* SrPd₅ (P6/mmm, #191): r2SCAN, from the optical spectrum plasma energy of the free electrons 4.74 eV